First-principles data

## amorphous In-Ga-Zn oxide (In:Ga:Zn = 1:4:1), O atom (bonded to 1 In and 2 Ga; 3.44 Å from the defect) at interstitial H (charge -1; as a hydroxyl; nearest metals Ga at 2.4 Å, In at 2.7 Å, Ga at 3.0 Å, Ga at 3.3 Å and Ga at 3.4 Å)
r2SCAN results
remark: not checked against measurements; a learned potential made the glass; metals trap two of the electrons, and in HSE06 such forms are almost never as stable as charge +1; includes a lasting rearrangement of the glass; without the cell's charged background, about 0.2 eV higher per unit of positive charge; with the core hole its sign may differ
initial-state chemical shift of the O 1s binding energy from its mean in the defect-free film: 0.25 eV
initial-state O 1s core-level binding energy shift relative to the same atom in the defect-free structure: 0.12 eV

## CH(ads) on Rh(100), 1.16 nm² cell
RPBE//rev-vdW-DF2 results
E_form per adsorbate (mean, 0.9 nm⁻², reference states CH4(g), H2(g)): 0.75 eV
E_form per adsorbate (mean, 3.4 nm⁻², reference states CH4(g), H2(g)): 0.74 eV
E_form per adsorbate (mean, 5.2 nm⁻², reference states CH4(g), H2(g)): 0.78 eV
E_form per adsorbate (mean, 6.9 nm⁻², reference states CH4(g), H2(g)): 0.81 eV
E_form per adsorbate (mean, 7.7 nm⁻², reference states CH4(g), H2(g)): 0.93 eV
E_form per adsorbate (mean, 8.6 nm⁻², reference states CH4(g), H2(g)): 1.03 eV

## amorphous indium gallium oxide with an atomic In:Ga ratio of 2:1, O atom (of a hydroxyl; neighbours In at 2.12 Å (which has 6 O), In at 2.17 Å (6 O), In at 2.34 Å (6 O); H at 0.998 Å; 1.0 Å from the defect) at interstitial H (charge +1; as a hydroxyl; nearest metals In at 2.4 Å, In at 2.4 Å, In at 2.7 Å, Ga at 2.7 Å and Ga at 2.9 Å)
r2SCAN with half a core hole results
remark: such values missed their lab check; a learned potential made the glass
O K-edge NEXAFS onset shift referenced to the same atom without the defect: 2.14 eV
E_centroid(with defect) − E_centroid(without defect) for the same atom's O K-edge absorption: 1.60 eV

## Si–O bond scission in aqueous SiF3-OSiH3, a molecular model of SiO2, by H2O with the aid of H2SO4, 3 further explicit waters, etchant at 1 mol/L, its parts already together, associative path
ωB97M-V/SMD//B3LYP-D4 results
remark: this method missed its lab check
ΔG of the product complex vs. separated reactants (25 °C): 32.8 kJ/mol

## amorphous-phase In2O3, In atom (bonded to 6 O; 3.76 Å from the defect) at interstitial H (charge -1; as H on metal; nearest metals In at 1.9 Å, In at 2.0 Å, In at 2.9 Å, In at 3.3 Å and In at 3.4 Å)
LAK on r2SCAN geometries results
remark: such values missed their lab check, which had only other elements; a learned potential made the glass; the structure isn't a minimum in HSE06; usually not the lowest form at this charge
C_Q (e²qQ/h) of ¹¹⁵In: -254 MHz

## α-cristobalite SiO2(101) with 4.9 single silanols per nm², band of the bend of OH bonded to B (mixed with the symmetric B-O stretch of OH bonded to B; the 3rd highest in wavenumber of 3 such; one mode per cell) at the reacting site before the step B-O-H* + Hf(NMe2)4 → B-O-Hf(NMe2)3* + HNMe2 (earlier: BCl3 binds at O-H and loses Cl as HCl, then H2O replaces the grafted group's Cl with OH, releasing HCl (twice)), 1.6 nm² cell
rev-vdW-DF2 results
remark: not checked against measurements
IR intensity per cell with the field normal to the surface: 25 km/mol

## substitutional Bi on the Zr site in amorphous Ni50Zr50, mean over sites
PBEsol on r2SCAN geometries results
remark: not checked against measurements; a learned potential made the glass; only 2 sites gave a value
E_sub with μ_Bi and μ_Zr set to the bulk elements: 0.19 eV

## reaction Ir(C2H4)2(acac)* + O* → Ir(CH3C(O)CHC(CH2)O)(C2H4)2* + OH* on Ir(100), acac: acetylacetonate
harmonic transition-state theory on rev-vdW-DF2 results
remark: this method missed its lab check on barriers
common logarithm of the rate constant of the forward reaction in s⁻¹ per site, at 200 °C and unit coverages: 6.1
common logarithm of the rate constant of the forward reaction in s⁻¹ per site, at 300 °C and unit coverages: 7.0
common logarithm of the rate constant of the forward reaction in s⁻¹ per site, at 400 °C and unit coverages: 7.7

## SiC (polytype 3C, space group F-43m, dopant Mg, Si-site dopant occupancy 3.12%, concentration 1.5×10²¹ cm⁻³), periodic array of neutral dopants, at the undoped r2SCAN lattice
r2SCAN results
remark: not checked against measurements
mean lattice strain Δa/a on cell relaxation: 0.367 %
linear lattice dilation per unit dopant density: 2.43 Å^3
calculated lattice-strain component of ΔEg upon doping: 0.007 eV

## baddeleyite-type HfO2, (Ta_{Hf} + La_{Hf}) complex, charge -1, spin 1/2, about C1 symmetry, nucleus: O with 1 Ta at 2.04 Å and 2 Hf at 2.08 to 2.13 Å, 2.04 Å from the atom with the most spin
HSE06 results
¹⁷O Fermi contact term: 3.83 MHz
A_dip(¹⁷O) (A∥ = A_iso + 2A_dip): -3.45 MHz
atomic spin population (Voronoi partitioning): 0.035 electrons
s-orbital spin population in the atom's PAW sphere: -0.001 electrons
atomic p spin population ρp (PAW sphere): 0.003 electrons

## InGaZnO4 quenched into the amorphous state at 3 K ps⁻¹, H atom (neighbours Zn at 1.56 Å (which has 3 O); nearest O at 2.57 and 2.69 Å) at an O vacancy holding one H (charge -1; as H on metal; the missing O was bonded to 1 In, 1 Ga and 1 Zn; nearest metals Ga at 1.6 Å, In at 1.9 Å, Zn at 1.9 Å, Ga at 3.2 Å and In at 3.5 Å)
r2SCAN results
remark: such values missed their lab check, which had only other elements; a learned potential made the glass; metals trap two of the electrons, and in HSE06 such forms are almost never as stable as charge +1; includes a lasting rearrangement of the glass
²H quadrupole coupling constant C_Q: 0.061 MHz
η (EFG): 0.09

## single Mn adatom on clean Si(100)-p(2×2) with buckled dimers, unreacted with the surface
rev-vdW-DF2 results
remark: the same calculation in r2SCAN+rVV10 missed its lab check; the intact adatom is only metastable
single-atom adsorption strength relative to the gas-phase atom (higher = more strongly bound): 2.83 eV

## AlN(10-10), with one OH on each top Al and one H on each top N, band of the antisymmetric Mo-O stretch of O bonded to Mo (mixed with the bend of NH bonded to three Al; one mode per cell) at the reacting site after the step O-H* + MoO2Cl2 → O-MoO2Cl* + HCl, 0.9 nm² cell
PBEsol results
remark: not checked against measurements; the product may have lower forms; rough, from few k-points
per-cell infrared absorption intensity summed over x and y in the surface plane: 260 km/mol

## amorphous Al2O3 surface carrying 7.2 × 10¹⁴ OH/cm², band of the Al-O stretch of OH bonded to Al (mixed with the motion of the slab's own bonds; the higher in wavenumber of 2 such; one mode per cell) at the reacting site before the step O-H* + HfCl4 → O-HfCl3* + HCl, 1.1 nm² cell
PBEsol results
remark: not checked against measurements; one small patch, and a learned potential made the glass; other bonds also changed, which the equation doesn't show; rough, from few k-points
per-cell infrared absorption intensity summed over x and y in the surface plane: 130 km/mol

## orthorhombic Sb2Se3 [Pnma], interstitial Ru
r2SCAN+rVV10 with HSE06 band edges results
remark: a lower state may be missing
zero-phonon line for hole capture in charge state -2: 0.76 eV
Franck–Condon relaxation energy on hole trapping by the -2 charge state: 0.28 eV
average phonon energy ⟨ħω⟩ for hole trapping at a defect of charge -2: 13 meV
classical barrier ΔEb for non-radiative hole capture in the -2 charge state: 0.20 eV
PL FWHM (300 K, hole capture, initial charge -2): 0.29 eV

## adsorbate-free Ti(0001) surface, ordered monolayer of the amine C12H27N (R-NH2 → RNH2*, R = dodecyl), 5.39 molecules per nm², 2 per cell
rev-vdW-DF2 results
remark: not checked against measurements; r2SCAN+rVV10's magnetism here may be an artefact
substrate work function before coating: 4.56 eV